Calculated properties

NaBaAs in P-62m | r²SCAN | E_f -1.07 eV atom⁻¹
Ca3SbF4 in P4/mmm | r2SCAN+rVV10 | E_f -3.49 eV atom⁻¹
TlPbBiF6 in #156 | r2SCAN+rVV10 | E_f -2.42 eV atom⁻¹
YPd in #63 | r²SCAN | E_f -0.92 eV atom⁻¹ [expt.: YPd (phase not stated): formation enthalpy = -190 kJ/mol (298 K, high temperature calorimetry)]
AgSH in #160 | r2SCAN+rVV10 | E_f -0.11 eV atom⁻¹
CaY2Se4 in #122 | r2SCAN+rVV10 | E_f -2.20 eV atom⁻¹
LaYO2Te in #129 | r2SCAN+rVV10 | E_f -3.31 eV atom⁻¹
NaHgBi in F-43m | r²SCAN | E_f -0.29 eV atom⁻¹